{"formula": "(0 1 0)-oriented Ge3F8 surface", "sg": "P2_1/c", "case": "2 F termination above GeF", "xc": "r2SCAN+rVV10", "E_surf [J m-2]": 0.4}
{"formula": "lanthanum zirconium oxide La4Zr3O12", "sg": "P-1", "case": "(0 1 0) surface, O termination above ZrO", "xc": "r2SCAN meta-GGA", "E_surf [J m-2]": 1.0}
{"formula": "La-Cu compound LaCu13", "sg": "Fm-3c", "case": "(1 1 1) surface, half a plane of La termination above 3 Cu", "xc": "r2SCAN meta-GGA", "E_surf [J m-2]": 1.6}
{"formula": "K(H2SO4)(HSO4)", "sg": "P21/c", "case": "(011) surface, ending in H over 2 O and H", "xc": "r2SCAN meta-GGA", "E_surf [J m-2]": 0.1}
{"formula": "Ca-Mg-In compound Ca5MgIn4", "sg": "P4/mmm", "case": "(1 1 0) surface, Ca5MgIn4 termination above Ca5MgIn4", "xc": "r2SCAN meta-GGA", "E_surf [J m-2]": 0.7}
{"formula": "Y-Ir compound Y5Ir3", "sg": "P6_3/mcm", "case": "(10-12) surface, Ir termination above Y", "xc": "r2SCAN meta-GGA", "E_surf [J m-2]": 1.0}
{"formula": "titanium gallium nitride Ti6GaN", "sg": "R-3", "case": "(11-20) surface, Ti termination above Ti and Ti", "xc": "r2SCAN meta-GGA", "E_surf [J m-2]": 2.2}
{"formula": "Ce-Cu-Zn compound CeCu2Zn3", "sg": "P6/mmm", "case": "(10-11) surface, half a plane of Zn termination above Cu", "xc": "r2SCAN meta-GGA", "E_surf [J m-2]": 1.4}
{"formula": "Sr2CuF6", "sg": "Cmce", "case": "(100) surface, ending in half a plane of Cu over 2 F", "xc": "r2SCAN meta-GGA", "E_surf [J m-2]": 0.5}
{"formula": "yttrium boride Y2B5", "sg": "P2_1/c", "case": "(0 0 1) surface, half a plane of Y termination above B, Y, B, B, 2 B, 2 B, B, B, Y, B and 2 Y", "xc": "r2SCAN meta-GGA", "E_surf [J m-2]": 2.2}
{"formula": "Ba-Mg-Sn compound Ba2Mg12Sn7", "sg": "P-3", "case": "(0001) surface, BaMg6Sn3 termination above Sn", "xc": "r2SCAN meta-GGA", "E_surf [J m-2]": 0.7}
{"formula": "Co-Ni compound CoNi3", "sg": "Pmmm", "case": "(0 0 1) surface, half a plane of Ni termination above Ni and Co", "xc": "r2SCAN meta-GGA", "E_surf [J m-2]": 2.5}
{"formula": "TiCuSi", "sg": "Pnma", "case": "(210) surface, ending in Si over Ti", "xc": "r2SCAN meta-GGA", "E_surf [J m-2]": 1.8}
{"formula": "(01-11)-oriented glaserite-type Cs1.5Na0.5MoO4 surface", "case": "half a plane of Cs termination above O", "xc": "r2SCAN meta-GGA", "E_surf [J m-2]": 0.3}
{"formula": "strontium aluminum arsenide Sr3AlAs3", "sg": "Cmce", "case": "(0 0 1) surface, Sr termination above 2 Sr", "xc": "r2SCAN+rVV10", "E_surf [J m-2]": 0.6}
{"formula": "bismuth scandium ruthenium oxide BiScRuO6", "sg": "P-31c", "case": "(0001) surface, half a plane of Bi termination above 3 O", "xc": "r2SCAN meta-GGA", "E_surf [J m-2]": 0.5}
{"formula": "Ca-Ga compound CaGa2", "sg": "P6_3/mmc", "case": "(10-12) surface, Ga termination above Ga and 2 Ca", "xc": "r2SCAN meta-GGA", "E_surf [J m-2]": 0.9}
{"formula": "(1 1 0)-oriented Ba2VO(PO4)2 surface", "sg": "C2/c", "case": "O termination above O and BaO", "xc": "r2SCAN+U", "E_surf [J m-2]": 0.6}
{"formula": "Na3Al(HPO4)(PO4)(OH)", "sg": "C2/m", "case": "(1 0 0) surface, half a plane of Na termination above 2 O", "xc": "r2SCAN meta-GGA", "E_surf [J m-2]": 0.6}
{"formula": "tungsten nickel phosphide WNiP", "sg": "P-62m", "case": "(10-10) surface, half a plane of WNiP termination above Ni", "xc": "r2SCAN meta-GGA", "E_surf [J m-2]": 2.2}
{"formula": "(0 1 0)-oriented gamma-CoV2O6 surface", "case": "3 O termination above V", "xc": "r2SCAN+U", "E_surf [J m-2]": 0.5}
{"formula": "NaH", "sg": "Fm-3m", "case": "(210) surface, ending in half a plane of NaH over NaH", "xc": "r2SCAN meta-GGA", "E_surf [J m-2]": 0.4}
{"formula": "fluorite-type CuAl2", "sg": "Fm-3m", "case": "(110) surface, ending in CuAl2 over CuAl2", "xc": "r2SCAN meta-GGA", "E_surf [J m-2]": 1.4}
{"formula": "(1 0 0)-oriented CuInSiS4 surface", "sg": "I-4", "case": "half a plane of S termination above S", "xc": "r2SCAN meta-GGA", "E_surf [J m-2]": 0.5}
{"formula": "(0 0 1)-oriented Cs2RbCo(CN)6 surface", "sg": "P2_1/c", "case": "half a plane of Cs2N2 termination above C", "xc": "r2SCAN meta-GGA", "E_surf [J m-2]": 0.2}
{"formula": "antiperovskite Yb3SnO", "sg": "Pm-3m", "case": "(111) surface, ending in half a plane of O over Yb3Sn", "xc": "r2SCAN meta-GGA", "E_surf [J m-2]": 1.1}
{"formula": "(0 0 1)-oriented MnFeSi2O6 surface", "sg": "C2/c", "case": "O termination above O and O", "xc": "r2SCAN+U", "E_surf [J m-2]": 1.5}
{"formula": "lanthanum copper sulfide La2CuS4", "sg": "P2_1/c", "case": "(1 1 -1) surface, S termination above Cu (out of CuS), S (out of CuS), S, La, S, La and S", "xc": "r2SCAN meta-GGA", "E_surf [J m-2]": 0.6}
{"formula": "okayamalite (Ca2SiB2O7)", "case": "(2 0 1) surface, 2 O termination above O", "xc": "r2SCAN meta-GGA", "E_surf [J m-2]": 0.9}
{"formula": "(1 1 0)-oriented LaRuBN surface", "sg": "P4/nmm", "case": "half a plane of LaBN termination above Ru", "xc": "r2SCAN meta-GGA", "E_surf [J m-2]": 1.3}
{"formula": "(1 1 0)-oriented Hg2CdTeSe2 surface", "sg": "Cmc2_1", "case": "HgTeSe termination above Cd", "xc": "r2SCAN+rVV10", "E_surf [J m-2]": 0.3}
{"formula": "bismuth copper magnesium sulfide BiCuMgS3", "sg": "P2_1/m", "case": "(1 0 0) surface, S termination above Mg", "xc": "r2SCAN meta-GGA", "E_surf [J m-2]": 0.3}